{"compound": "CaTa2O11P2", "space_group": "C2/c", "method": "r2SCAN", "splitting of the top two valence bands [eV]": 0.05}
{"compound": "Ba5Sb2O2", "space_group": "C2/m", "method": "r2SCAN+rVV10", "splitting of the top two valence bands [eV]": 0.14}
{"compound": "C30H28F4N12O6", "space_group": "P-1", "method": "r2SCAN+rVV10", "splitting of the top two valence bands [eV]": 0.09}
{"compound": "ordered GaAs0.25P0.75", "space_group": "P-43m", "method": "r2SCAN", "splitting of the top two valence bands [eV]": 0.00}
{"compound": "Cs2LiAlBi2", "space_group": "Ibam", "method": "r2SCAN+rVV10", "splitting of the top two valence bands [eV]": 0.01}
{"compound": "Sr5Sb2O2", "space_group": "Ima2", "method": "r2SCAN+rVV10", "splitting of the top two valence bands [eV]": 0.02}
{"compound": "MgS", "space_group": "Pm-3n", "method": "r2SCAN+rVV10", "splitting of the top two valence bands [eV]": 0.00}
{"compound": "C11H9F2N3O2", "space_group": "P21", "method": "r2SCAN+rVV10", "splitting of the top two valence bands [eV]": 0.00}
{"compound": "C20H22N2O10", "space_group": "P-1", "method": "r2SCAN+rVV10", "splitting of the top two valence bands [eV]": 0.00}
{"compound": "AgSr2Br5", "space_group": "C2/c", "method": "r2SCAN+rVV10", "splitting of the top two valence bands [eV]": 0.29}
{"compound": "Te2Br", "space_group": "Cm", "method": "r2SCAN+rVV10", "splitting of the top two valence bands [eV]": 0.31}
{"compound": "Rb2Pb2Ge2O7", "space_group": "P-3m1", "method": "r2SCAN", "splitting of the top two valence bands [eV]": 0.10}
{"compound": "InAlF4", "space_group": "C2/c", "method": "r2SCAN", "splitting of the top two valence bands [eV]": 2.05}
{"compound": "RbAgB2Br8", "space_group": "R-3", "method": "r2SCAN+rVV10", "splitting of the top two valence bands [eV]": 0.07}
{"compound": "Ba2Si", "space_group": "Fm-3m", "method": "r2SCAN", "splitting of the top two valence bands [eV]": 0.00}
{"compound": "Bi2ZnTiO6", "space_group": "I4mm", "method": "r2SCAN", "splitting of the top two valence bands [eV]": 0.00}
{"compound": "Tl3LiF4", "space_group": "Pmn21", "method": "r2SCAN", "splitting of the top two valence bands [eV]": 0.09}
{"compound": "AuMgLaTe3", "space_group": "P21/m", "method": "r2SCAN+rVV10", "splitting of the top two valence bands [eV]": 0.26}
{"compound": "SrBa3Si8O8N8", "space_group": "P1", "method": "r2SCAN", "splitting of the top two valence bands [eV]": 0.14}
{"compound": "BiBO3", "space_group": "R-3c", "method": "r2SCAN", "splitting of the top two valence bands [eV]": 1.93}
{"compound": "CaSiN2", "space_group": "I-42d", "method": "r2SCAN", "splitting of the top two valence bands [eV]": 0.00}
{"compound": "C14H12BrNO", "space_group": "P21", "method": "r2SCAN+rVV10", "splitting of the top two valence bands [eV]": 0.00}
{"compound": "VK2FrO4", "space_group": "I-42m", "method": "r2SCAN+U", "splitting of the top two valence bands [eV]": 0.00}
{"compound": "AgTaP2O8", "space_group": "C2/m", "method": "r2SCAN", "splitting of the top two valence bands [eV]": 0.42}
{"compound": "Sc2BaF8", "space_group": "C2/m", "method": "r2SCAN", "splitting of the top two valence bands [eV]": 0.29}
{"compound": "Rb2KLuBr6", "space_group": "Fm-3m", "method": "r2SCAN+rVV10", "splitting of the top two valence bands [eV]": 0.00}
{"compound": "InMgCsCl6", "space_group": "P312", "method": "r2SCAN+rVV10", "splitting of the top two valence bands [eV]": 0.00}
{"compound": "C16H40Br6Mg4O5", "space_group": "I-4", "method": "r2SCAN+rVV10", "splitting of the top two valence bands [eV]": 0.00}
{"compound": "PaGaSr2O6", "space_group": "P21/c", "method": "r2SCAN", "splitting of the top two valence bands [eV]": 0.00}
{"compound": "Fr3Ge2Cl7", "space_group": "I4/mmm", "method": "r2SCAN+rVV10", "splitting of the top two valence bands [eV]": 0.54}
{"compound": "K2Ni3Se4", "space_group": "Fddd", "method": "r2SCAN", "splitting of the top two valence bands [eV]": 0.00}
{"compound": "CaPF7", "space_group": "P-1", "method": "r2SCAN", "splitting of the top two valence bands [eV]": 0.05}